{"compound": "full-Heusler Co2HfSn", "system": "neutral V_Sn, Sn-rich", "method": "DFT-r2SCAN", "remark": "ends as Co on Sn's site beside a vacancy of Co", "formation enthalpy [eV]": 2.2}